Simulation summary

Q: What does r²SCAN give for an O atom (bonded to 2 In and 2 Zn; 3.11 Å from the defect) at an O vacancy holding one H (charge -1; as H on metal; the missing O was bonded to 2 In and 2 Zn; nearest metals Zn at 1.9 Å, In at 2.1 Å, Zn at 2.7 Å, In at 3.0 Å and Ga at 3.2 Å) in a-In–Ga–Zn–O with cation ratio In:Ga:Zn = 1:1:2 (remark: such values missed their lab check; a learned potential made the glass; metals trap two of the electrons, and in HSE06 such forms are almost never as stable as charge +1)?
A: The quadrupole coupling C_Q of ¹⁷O is 1.54 MHz and the field-gradient asymmetry η is 0.23.

Q: What does r²SCAN give for an additional F atom in a-W36Si14N50 (not ZPE-corrected, mean across cells) (remark: not checked against measurements; a cell of the glass isn't fully settled; the settled glass's own saddles weren't calculated, which makes the barrier unsure; an unconverged hop may be higher; for H in metallic glasses such barriers are mostly above the measured ones; a learned potential made the glass)?
A: The activation energy of permeation (per atom, from F2 gas) is -0.61 eV.

Q: What does LAK on r2SCAN geometries give for an In atom (bonded to 5 O and 1 H; to 6 O without the defect; 2.09 Å from the defect) at interstitial H (charge -1; as H on metal; nearest metals In at 1.7 Å, In at 2.1 Å, In at 2.9 Å, Ga at 3.0 Å and In at 3.6 Å) in a-InGaO (In:Ga = 3:1) (remark: such values missed their lab check, which had only other elements; a learned potential made the glass; usually not the lowest form at this charge; includes a lasting rearrangement of the glass)?
A: The quadrupole coupling C_Q of ¹¹⁵In is 190 MHz.

Task: estimate the HSE06 on r2SCAN geometries result for a Zn atom (bonded to 4 O at 1.91 to 2.13 Å) in amorphous Ga-Zn oxide (Ga:Zn = 1:2) (defect-free, quenched sample 7) (remark: such values missed their lab check; a learned potential made the glass).
Answer: quadrupole coupling C_Q of ⁶⁷Zn 18.4 MHz

Q: What does transition-state theory on PBEsol give for a single Hf adatom at an A step (with a square microfacet) of Pt(111) (remark: the same calculation in r2SCAN+rVV10 missed its lab check on barriers; the adatom is metastable, as it's lower once it enters or rearranges the surface)?
A: The rate per path of descending the step by a hop (25 °C) is 4.5e-07 s⁻¹, the rate per path of descending the step by a hop (100 °C) is 0.0025 s⁻¹, the rate per path of descending the step by a hop (250 °C) is 48 s⁻¹ and the rate per path of descending the step by a hop (400 °C) is 11000 s⁻¹.

Task: estimate the harmonic transition-state theory on optB88-vdW//rev-vdW-DF2 result for the reaction Si3H8* → SiH3SiHSiH3* + H* on Co/Si-terminated CoSi(100) precovered with 8.5 Cl per nm² (1.17 nm² cell) (remark: the same calculation in rev-vdW-DF2 missed its lab check on clean surfaces' barriers; the surface itself rearranges; it may split as it lands; the layer rearranges into a higher form than its reference, and a lower one may exist; the barrier may be too low, as DFT didn't follow the whole path).
Answer: log10 of the forward rate constant in s⁻¹ (200 °C) -7.9, log10 of the forward rate constant in s⁻¹ (300 °C) -4.7 and log10 of the forward rate constant in s⁻¹ (400 °C) -2.5

Q: What does r²SCAN give for the recoil ejection of F from the surface of initially bare diamond(100), with symmetric dimers (2×1), then modified (added F: 7.9 per nm²) (outermost F coordinated to 1 C of the surface, kicked straight out along the normal, lateral cell area 1.01 nm², 0 K) (remark: Bader's method divides the host's own bonds unreliably)?
A: The mean Bader charge of the C bonded to it (before the kick) is 0.60 e.

Q: What does r2SCAN+rVV10 give for the band of the antisymmetric N-H stretch of NH2 bonded to Si (2 modes per cell) at the reacting site after the step N-H* + HfCl4 → N-HfCl3* + HCl on α-cristobalite SiO2(101) at a coverage of 4.9 NH2 nm⁻² (cell area 1.6 nm²) (remark: one of several forms of this termination; the product may have lower forms)?
A: The mean length of the stretching bonds is 1.014 Å and the Cartesian force constant between the bond's two atoms (along the bond) is 41.1 eV/Å².

Q: What does r2SCAN on HSE06 geometries give for Mg on Zr's site next to N on O's site in monoclinic ZrO2 [P21/c] (charge 0, spin 1/2, on the O site with 3 Zr at a mean 2.09 Å, about C1 symmetry, nucleus: O with 3 Zr at 2.15 to 2.22 Å and 1 Mg at 2.28 Å, 2.68 Å from the atom with the most spin) (remark: the sign means little, as η is near 1)?
A: The quadrupole coupling eQVzz/h of ¹⁷O is 0.80 MHz.

Task: estimate the DD-r2SCAN result for substitutional Sc on the Si site complexed with substitutional Sc on the Si site in 4H-carborundum [P6_3mc, #186] (both defects at cubic (k) sites of the Si sublattice, net magnetic moment 0 μB at q = 0 and 1 μB at q = -1, not the lowest-energy form but a metastable one at q = -1) (remark: the spin is unsure; may be a broken-symmetry spin state).
Answer: mass-weighted displacement ΔQ between the charge states (0/-1) 1.10 amu^½ Å and largest displacement of an atom between the charge states (0/-1) 0.14 Å

Q: What does rev-vdW-DF2//r2SCAN+rVV10 give for pyridine adsorbed on bare α-Al2O3(1-102) (associative (non-dissociative) adsorption at 0.82 nm⁻²)?
A: The adsorption energy (negative if bound) is -1.65 eV.

Q: What does harmonic transition-state theory on r2SCAN+rVV10//rev-vdW-DF2 give for Si2Cl6* dissociation to 2 SiCl3* on the Si termination of NiSi2(111), precovered with 7.8 Cl per nm² (surface cell area 1.15 nm²) (remark: the same calculation in rev-vdW-DF2 missed its lab check on clean surfaces' barriers; only an estimate, as no saddle converged; may be too fast, as any rise to the separated fragments isn't counted)?
A: The log10 of the forward rate constant in s⁻¹ (200 °C) is -17.9, the log10 of the forward rate constant in s⁻¹ (300 °C) is -12.3, the log10 of the forward rate constant in s⁻¹ (400 °C) is -8.3 and the log10 of the reaction probability per collision from the gas (300 °C, if the layer doesn't block it) is -26.5.

Task: estimate the rev-vdW-DF2 result for NH3* → NH2* + H* on Ru(10-15) precovered with 2.2 tmm nm⁻² (1.35 nm² cell, tmm: trimethylenemethane) (remark: the layer has a lower arrangement that the search missed; counts from the reactant's rearranged layer; the top may be too high, as its layer is in a higher form than the reactant's; the search may have missed a lower arrangement of the layer).
Answer: N-H distance in the transition state (breaking bond) 1.44 Å, magnitude of the transition state's imaginary frequency (rigid slab) 1136 cm-1, net Bader charge on the adsorbate in the transition state -0.17 e and zero-point correction to the forward barrier -0.18 eV

Task: estimate the RPBE result for Zn-segregated W(001)/TiN(001) coincidence interface (interfacial solute density of one atom per 0.80 nm², 8:9 surface cells in coincidence at 45°, TiN side strained by -0.2% and -0.2%) (remark: the same calculation in r2SCAN missed its lab check; an idealized interface, with no sites tried inside the TiN).
Answer: Rice-Wang change in the work of separation per solute atom (negative if embrittling) (solute on the W fracture surface) -1.05 eV

Q: What does rev-vdW-DF2 give for the surface reaction CH3CH_ads → CH3_ads + CH_ads at the Co/Si-terminated (110) surface of CoSi2 (remark: not checked against measurements)?
A: The reaction energy (each species adsorbed separately) is 0.26 eV.

Q: What does GGA-PBEsol give for the band of the N-H stretch of hydrogen-bonded NH2 bonded to Hf and Si (the lower in wavenumber of 2 such; one mode per cell) at the reacting site after the step N-HfCl3* + NH3 → N-HfCl2(NH2)* + HCl (earlier: HfCl4 binds at N-H and loses Cl as HCl) on β-Si3N4(0001) with 6.0 NH2 and 6.0 NH per nm² (1.5 nm² cell) (remark: not checked against measurements; the product may have lower forms; rough, from few k-points)?
A: The infrared intensity (per cell, summed over both in-plane directions) is 450 km/mol.